DFT results

When TiNbO4 [P21] is calculated with DFT-PBE, the density of states within about 0.4 eV of the Fermi level is 0.449 states/eV per atom, the spin polarisation near the Fermi level is 38.29 % and the largest spin moment on one atom is 0.362 μB.
When SnPt$_{3}$SSe$_{7}$ [P3m1] ((0001) biaxial strain, ε = +2.4%) is calculated with GFN1-xTB (tight binding), the density of states within about 0.4 eV of the Fermi level is 0.413 states/eV per atom, the energy relative to the unstrained cell is 3.729 meV/atom and the mean in-plane stress, positive in tension is 1.514 GPa.
We ran DFT-PBEsol on Ag$_{5}$NiSn$_{2}$ [Pm] ((100) biaxial strain, ε = +3.6%) and found that its density of states within about 0.4 eV of the Fermi level is 0.402 states/eV per atom, its energy relative to the unstrained cell is 16.58 meV/atom and its mean in-plane stress, positive in tension is 4.191 GPa.
We ran LAK on HfW$_{3}$O$_{8}$ [C2/m] and found that its density of states within about 0.4 eV of the Fermi level is 0.399 states/eV per atom.
When Ta$_{6}$NbC$_{7}$ [Immm] is calculated with r2SCAN+SOC, the density of states within about 0.4 eV of the Fermi level is 0.308 states/eV per atom.
We ran AM05 on W2MoS9 [P-3m1] and found that its density of states within about 0.4 eV of the Fermi level is 0.650 states/eV per atom.
We ran DFT-PBE on HfZr2Nb2O10 [R-3m] (-2% biaxial strain in the (0001) plane) (remark: doubtful) and found that its density of states within about 0.4 eV of the Fermi level is 0.505 states/eV per atom.
We ran DFT-PBEsol on HoPtBi [P42/mmc] (remark: doubtful: the average over energy may be far from the value at the Fermi level itself, and can even change the other way) and found that its density of states within about 0.4 eV of the Fermi level is 1.748 states/eV per atom.
When Ti$_{2}$SSe$_{2}$Te [P3m1] is calculated with PBE+D3(BJ), the density of states within about 0.4 eV of the Fermi level is 0.603 states/eV per atom.
When Al$_{2}$NP [Amm2] is calculated with vdW-DF-C09, the density of states within about 0.4 eV of the Fermi level is 0.056 states/eV per atom.
We ran DFT-PBE on HfZrTi$_{2}$W$_{8}$ [P3m1] and found that its density of states within about 0.4 eV of the Fermi level is 0.583 states/eV per atom.
We ran DFT-PBEsol on Ag$_{6}$TeSe$_{5}$ [P3m1] (-0.75% axial strain in the [0001] direction) and found that its density of states within about 0.4 eV of the Fermi level is 0.338 states/eV per atom, its energy relative to the unstrained cell is 0.322 meV/atom and its uniaxial stress, positive in tension is -0.512 GPa.
When RuIrO$_{4}$ [P$\bar{4}$2$_{1}$m] ((110) biaxial strain, ε = +1.5%) is calculated with DFT-r2SCAN, the density of states within about 0.4 eV of the Fermi level is 0.468 states/eV per atom, the energy relative to the unstrained cell is 9.992 meV/atom and the mean in-plane stress, positive in tension is 10.06 GPa.
We ran DFT-PBE on Ag$_{2}$SrTa$_{2}$Te$_{7}$ [I4/mmm] and found that its density of states within about 0.4 eV of the Fermi level is 0.492 states/eV per atom.
We ran DFT-PBE on AlW$_{3}$ [R$\bar{3}$m] and found that its density of states within about 0.4 eV of the Fermi level is 0.546 states/eV per atom.
When HfTiV$_{2}$O$_{8}$ [C222] ((010) biaxial strain, ε = -0.5%) is calculated with DFT-PBE, the density of states within about 0.4 eV of the Fermi level is 0.417 states/eV per atom, the spin polarisation near the Fermi level is 94.49 % and the largest spin moment on one atom is 0.987 μB.